According to DFT (PBE), Ga substituting for Si in alpha-quartz SiO2 in P3121 (1 in 9) has a substitution energy of 5.61 eV. At the r²SCAN+rVV10 level, the (010) orthorhombic WMoGeSi₃ surface in Amm2 (6.8 Å thick layer) shows a work function of 4.36 eV. At the RPBE level, the (110) CsCl-type FeRh surface (8.4 Å thick layer) shows a net moment of 2.10 μB per atom. According to DFT (PBE), NiCuAl2 in P4/mmm has a volume of 12.6 Å³ per atom. At the PET-OMAD-S+D3(BJ) (machine-learned potential) level, monoclinic CsK₃S₆ (cesium potassium sulfide) in Cm shows an elastic Debye temperature of 227.6 K. According to vdW-DF-cx, the (100) surface of tetragonal HfO₂ (hafnium oxide) in P4₂/nmc (3.6 Å thick layer) has an ionization potential of 6.19 eV. According to DFT-LDA, monoclinic YScInN₃ (yttrium scandium indium nitride) in P2/m (remark: doubtful) has a mean electron mass of 0.45 electron masses. According to DFT-LDA, trigonal Rb₂ZnNiCl₆ (rubidium zinc nickel chloride) in P-3m1 has a largest spin moment on one atom of 1.405 μB. According to PBE+D3(BJ), InGaAl2N4 in Pm has a volume of 11.9 Å³ per atom. At the DFT-LDA level, WIrO4 in I41md (remark: doubtful: it includes the strain energy of another functional's geometry) shows an energy of formation of -1.77 eV per atom. According to PET-OMat-S (machine-learned potential), chlorine incorporated on the sulfur sublattice (next to 3 Hf) in trigonal HfZrS₂Se₂ in P3m1 (1/8 substitution) (remark: doubtful: it includes the strain energy of another functional's geometry) has a substitution energy of -0.27 eV. At the DFT (PBEsol) level, a (100) surface slab of ThPd₂Si₂ (thorium palladium silicide) (~10 Å thick, outermost Pd replaced by Ni) shows a density of states within about 0.2 eV of the Fermi level of 0.722 states/eV per atom.